Simulation summary

PET-OMAD-S (machine-learned potential) gives a 2D form of ordered GeTe0.5Se0.5 a formation energy of -0.08 eV per atom.

DFT (r2SCAN) predicts that CuZnO2 [P3m1] has a formation energy of -1.06 eV per atom.